{"formula": "the reaction SiH3Cl* → SiH2Cl* + H* on Si-terminated MnP-type RhSi(011) (axes b < a < c) precovered with 4.4 CH2CHCH2 per nm²", "case": "1.58 nm² cell", "xc": "rev-vdW-DF2", "remark": "this method missed its lab check on clean surfaces' barriers; an adsorbed state may be short-lived; the layer rearranges into a higher form than its reference, and a lower one may exist; DFT didn't follow the whole path", "activation barrier from the adsorbed reactant [eV]": 0.82}
{"formula": "H-elimination step cyclo[C(CHCH)CH(O)CHCHCH]* → cyclo[C(CHC)CH(O)CHCHCH]* + H* on an Rh(100) slab", "xc": "optB88-vdW//rev-vdW-DF2", "remark": "the same calculation in rev-vdW-DF2 missed its lab check", "activation barrier from the adsorbed reactant [eV]": 0.70}